DFT results

According to DFT-r2SCAN, LuBiAl2O6 [P4/mmm] has an electron band mass of 0.42 m_e.

At the DFT-PBEsol level, In2GaAl3N6 [Cm] (+2.4% uniaxial strain along [100]) shows an electron band mass of 0.18 m_e.

According to PBE+D3, MgCdZnO3 [Cm] has an electron band mass of 0.18 m_e.

According to DFT-PBE, ordered Mg0.375Zn0.625O [Pm] (-1% uniaxial strain along [001]) has an electron band mass of 0.24 m_e.

At the DFT-PBE level, ordered K0.5Li0.5BiO3 [R3] shows an electron band mass of 0.88 m_e.

At the DFT (LDA) level, ordered In0.5Ga0.5P0.75As0.25 [Pmm2] (+2% uniaxial strain along [100]) shows an electron band mass of 0.05 m_e.

At the DFT-PBE level, Pb6S5Se [C2/m] (remark: doubtful) shows an electron band mass of 0.15 m_e.

At the DFT-PBEsol level, YGaAl4N6 [Cm] (+4.5% biaxial strain in the (100) plane) shows an electron band mass of 0.28 m_e.